Simulation summary

| compound | symmetry | case | method | remark | result |
|---|---|---|---|---|---|
| BaSrPtSi | R3m | (11-20) surface, 10.7 Å film | SOGGA | - | work function Φ 2.58 eV |
| MgFe6P4 | P-6m2 | Zn substituting for Fe (11-fold site), 16.7% Zn | PBEsol+DMFT | - | max. long-lived d moment (PM state) 0.553 μ_B; largest instantaneous d-shell moment m_inst 1.776 μ_B |
| AgYMg2(110) surface | F-43m | 9.9 Å thin film | PBEsol | - | work function Φ 3.47 eV |
| Ga2CuPS2 | I-4m2 | - | PBEsol | - | atomic volume 18.9 Å3/atom |
| RbBrF2 | P63/mmc | selenium-on-bromine substitution (Se_Br), 1/8 substitution | r2SCAN | - | a-axis lattice constant 4.581 Å; c-axis lattice parameter 11.84 Å; average distance from the impurity site to the 2 nearest atoms 1.973 Å; change in average atomic volume -0.162 % |
| wurtzite-stannite Cu2HgGeS4 | Pmn21 | - | LDA | - | calculated energy of the lowest unoccupied state relative to the highest occupied state 0.040 eV |
| MgMnBi2S4Br2 | C2/m | neutral Br vacancy, 30-atom cell, from the pure elements | r2SCAN | not the ground state | defect formation energy 3.44 eV |
| PbZnTe2 | P3m1 | - | rVV10 | - | isotropic shear modulus μ (Hill approximation) 10.21 GPa; VRH-averaged elastic modulus E 26.92 GPa; elastic constant C11 53.96 GPa; elastic constant C12 22.92 GPa; elastic constant C13 13.40 GPa; elastic constant C33 28.92 GPa |
| KAlSeS | C2 | - | PBEsol | - | atomic volume 27.8 Å3/atom |
| ZrHfC(11-20) surface | P3m1 | 4.9 Å thin film | HSE06 | - | N(E) within ~0.2 eV of EF 0.511 states/eV per atom |
| AlGaMgS3Te | P1 | - | r2SCAN | - | conduction-band effective mass 0.32 m_e |
| AgCu2Al | P4mm | neutral Ag vacancy, 32-atom cell | PBEsol | - | N(E) within ~0.4 eV of EF 0.286 states/eV per atom |